{"compound": "half-Heusler TiIrAs", "space_group": "F-43m", "method": "HSE", "computed minimum direct band gap [eV]": 1.654, "orientationally averaged effective hole mass (harmonic average) [mₑ]": 0.423}
{"compound": "Pb2Si3Sn3", "space_group": "P3m1", "method": "HSE", "remark": "without LO-TO splitting", "ω_max(Γ) [cm⁻¹]": 335}
{"compound": "rhombohedral tetraaluminium tricarbide", "space_group": "R-3m", "system": "uniaxially strained by -0.5% along [1-100]", "method": "r²SCAN", "strain energy [meV per atom]": 0.284, "axial stress under uniaxial loading (tensile positive) [GPa]": -1.534}
{"compound": "hcp elemental barium", "space_group": "P6_3/mmc", "system": "relaxed from Cmcm", "method": "LDA", "remark": "doubtful", "Fermi-surface average of vF [10⁵ m/s]": 2.804}